Computed values

DFT-r2SCAN run on Fe3Ir2Ni5 [P3m1, No. 156], +3% uniaxial strain along [0001] finished: net moment = 1.3 μB per atom
HISS run on RhCo3Ni2Pt6 [I4/mmm, No. 139] (remark: doubtful: the cell isn't fully relaxed) finished: volume = 14 Å³ per atom
DFT-r2SCAN run on D019 MoCo3, -1% uniaxial strain along [1-100] finished: net moment = 0.4 μB per atom
DFT-r2SCAN run on Ba2SrTi3O9 [Cm], +1.5% shear strain between [001] and [100] (remark: doubtful) finished: hole mass (harmonic mean over directions) = 1.231 m_e
DFT-HSE06 run on half-Heusler YNiSb, -0.8% biaxial strain in the (001) plane finished: calculated smallest direct gap = 1.524 eV
DFT-r2SCAN run on LaBaO2Br [I4mm, No. 107] finished: elastic constant C44 = -0.49 GPa
HLE17 run on 2H-WTe2 [P63/mmc], +1.5% uniaxial strain along [11-20], other dimensions held finished: calculated smallest direct gap = 0.899 eV
HSE06@PBE run on Na2SeO4 (sodium selenate) [Cmcm, No. 63], +1.5% uniaxial strain along [010], other dimensions held finished: calculated band gap = 5.5 eV